Calculations on a neutral Y-site vacancy (V_Y) in RuYSi [#62] (Y-rich) with DFT (r2SCAN) yield a ΔE_f of 3.52 eV.

With r2SCAN with HSE06 band edges, we obtain for an interstitial H atom (H_i) in Ag5YSr2S6 [#12] (in the growth that favours it most) a ΔE_f(q = +1) with the Fermi energy at the VBM of 0.29 eV, a ΔE_f(q = 0) with the Fermi energy at the VBM of 2.08 eV and a ΔE_f(q = -1) with the Fermi energy at the VBM of 3.34 eV.

With hybrid DFT (HSE06), we obtain for a Te-site vacancy (V_Te) in ZnMgLa2Te5 [#36] (site 4a at 0 0.29 0.02) (remark: further charges may be stable) a (2+/+) defect level above the top of the valence band of 1.12 eV, a (2+/+) defect level below the bottom of the conduction band of 0.26 eV, a (+/0) defect level above the top of the valence band of 1.30 eV and a (+/0) defect level below the bottom of the conduction band of 0.08 eV.

With DFT (r2SCAN), we obtain for Ir3Ba2O9 (110) [#197] (terminated by O over O) an electron work function of 4.90 eV.

Calculations on a substitutional Co impurity at the Te site (Co_Te) in Na2Te2O5 (sodium ditellurite) [#15] (site 8f at 0.06 0.5 0.18, in the growth that favours it most) with r2SCAN with HSE06 band edges yield a defect formation energy at mid-gap of 1.66 eV.

With r2SCAN+rVV10 with HSE06 band edges, we obtain for a substitutional Al impurity at the Ti site (Al_Ti) in Ti2RbBr9 [#13] (in equilibrium with the phases into which the crystal would decompose) (remark: further charges may be stable) a defect formation energy at mid-gap of 1.54 eV.

Calculations on Tm on Ir's site in IrF3 [R-3c] (in the growth that favours it most) with r2SCAN with HSE06 band edges yield a defect formation energy at mid-gap of 0.81 eV.

Calculations on a neutral Hg-site vacancy (V_Hg) in Cd2HgSe3 [#9] (Hg-rich) with r2SCAN+rVV10 yield an unrelaxed defect formation energy of 2.94 eV and a net moment change of 0.0 μ_B.

With hybrid DFT (HSE06), we obtain for an O-site vacancy (V_O) in Sn3O4 (tritin tetroxide) [#135] (site 8g at 0.33 0.83 0.25) a (−/2−) defect level above the top of the valence band of 2.25 eV and a (−/2−) defect level below the bottom of the conduction band of 0.11 eV.

With hybrid DFT (HSE06), we obtain for an O-site vacancy (V_O) in tetragonal yttrium oxyfluoride (remark: further charges may be stable) a (−/2−) defect level above the top of the valence band of 6.19 eV and a (−/2−) defect level below the bottom of the conduction band of 0.44 eV.

Calculations on the (10-11) surface of YI3 (yttrium(III) iodide) [#148] (terminated by I over I and Y, from the bulk band edges) with hybrid DFT (HSE06) yield an E_vac − E_CBM of 3.82 eV.

Calculations on a substitutional Mg impurity at the Y site (Mg_Y) in NaYPO4F [#12] with r2SCAN with HSE06 band edges (remark: further charges may be stable) yield a 0–0 transition energy for electron capture starting from charge state 0 of 5.67 eV, a relaxation energy for electron capture in charge state 0 of 1.46 eV, an average phonon energy for electron capture in charge state 0 of 84 meV, a S (Huang–Rhys, lower bound) for e⁻ capture at q = 0 of 17.4, a classical energy barrier to non-radiative electron capture by the defect in charge state 0 of 3.02 eV and a PL peak position for radiative electron capture by the 0 charge state of 4.20 eV.

Calculations on the (110) surface of Rh (rhodium metal) [#225] (terminated by Rh over Rh) with DFT (r2SCAN) yield a surface energy of 2.66 J/m^2.

Calculations on C13H12Br2N4OPb [P-1] with r2SCAN+rVV10 yield a distance between the nearest nitrogen and hydrogen atoms of 1.02 Å, a distance between the nearest carbon and hydrogen atoms of 1.08 Å, a distance between the nearest carbon and oxygen atoms of 1.24 Å, a distance between the nearest carbon and nitrogen atoms of 1.29 Å, a C–C nearest-neighbor distance of 1.38 Å and a distance between the nearest hydrogen and bromine atoms of 2.45 Å.

With DFT (r2SCAN), we obtain for monoclinic barium disilicate (001) (terminated by half a plane of Ba over O) a surface energy of 0.69 J/m^2.

With r2SCAN with HSE06 band edges, we obtain for a substitutional N impurity at the O site (N_O) in calcium metagermanate wollastonite (site 2i at 0.26 0.32 0.27) (remark: further charges may be stable) a ZPL position for hole capture by a center of charge -1 of 2.82 eV, a Franck-Condon shift d_FC for capture of a hole by a center of charge -1 of 1.14 eV, an average phonon energy for hole capture in charge state -1 of 59 meV, a lower limit of the Huang-Rhys parameter for hole capture at q = -1 of 19.4, a classical hole capture barrier (q = -1) of 0.61 eV and an emission maximum assuming radiative hole capture by a center of charge -1 of 1.68 eV.